Computed values

| formula | space group | system | method | result | lab value |
|---|---|---|---|---|---|
| tetragonal RhCo2Ni | P4/mmm, tetragonal | - | PBEsol | net magnetic moment μ 1.17 μB/atom | - |
| L12 FeNi3 | Pm-3m, cubic | +0.5% strain applied along the [001] axis | WC | DOS at the Fermi level 0.757 states/eV per atom; near-E_F spin polarization -60.56 %; largest local spin magnetic moment μ_spin 2.843 μ_B | unstrained FeNi3 (Cu3Au type, Pm-3m): ordered moment = 2.97 μB (for Fe, ordered, neutron diffraction) |